the gas-phase reaction MoCl5(OEt) → MoCl5 + OEt by a collision-limit estimate on ωB97M(2)//PBE0-D3(BJ) (remark: not checked against measurements) -> log10 of an upper bound on the high-pressure rate constant in s⁻¹ (200 °C) -3.2, log10 of an upper bound on the high-pressure rate constant in s⁻¹ (300 °C) 0.8, log10 of an upper bound on the high-pressure rate constant in s⁻¹ (400 °C) 3.7